We ran RPBE//r²SCAN+rVV10 on initially unpassivated iridium (100) surface with hydrogen adsorbed to an areal density of 6.8 atoms/nm² (surface unit cell of 1.18 nm²) (remark: r2SCAN+rVV10 missed its lab check on level shifts) and found that its change in work function from the unmodified surface is 0.03 eV.